Simulation summary

## amorphous InGaZnO4, O atom (bonded to 2 In and 1 Zn; 3.61 Å from the defect) at an O vacancy holding one H (charge -1; as H on metal; the missing O was bonded to 3 In and 1 Ga; nearest metals In at 2.1 Å, In at 2.3 Å, Ga at 2.4 Å, In at 2.6 Å and Ga at 3.7 Å)
LAK on r2SCAN geometries results
remark: such values missed their lab check; a learned potential made the glass; metals trap two of the electrons, and in HSE06 such forms are almost never as stable as charge +1
¹⁷O QCC (C_Q): 3.63 MHz